Simulation summary

Task: estimate the r2SCAN+D3(BJ) result for SnNI in P4/nmm (using the CeNI cell parameters) (remark: without LO-TO splitting).
Answer: ω_max(Γ) 636 cm-1

Q: What does r²SCAN give for K2HgSnSSe3 in Cm (remark: without LO-TO splitting)?
A: The ω_max(Γ) is 308 cm-1.

Task: estimate the HSE06 result for Ba2Te2SeS in P1 (-1.2% biaxial strain in the (001) plane) (remark: without LO-TO splitting).
Answer: ω_max(Γ) 310 cm-1

Task: estimate the PBEsol+D4 result for RbMgH2F in P4/mmm (remark: without LO-TO splitting).
Answer: ω_max(Γ) 1114 cm-1

Task: estimate the r2SCAN+D3(BJ) result for Sb4S4I3Cl in Cm (remark: without LO-TO splitting).
Answer: ω_max(Γ) 272 cm-1

Q: What does PBEsol give for ZrInZn2 in I-4m2 (remark: without LO-TO splitting)?
A: The ω_max(Γ) is 194 cm-1.

Q: What does PBEsol give for Mg4ZnO5 in Immm (at 6 GPa) (remark: without LO-TO splitting)?
A: The ω_max(Γ) is 632 cm-1.

Q: What does SevenNet-0 (machine-learned potential) give for Sr3PbS4 in P4/mmm (remark: without LO-TO splitting)?
A: The ω_max(Γ) is 230 cm-1.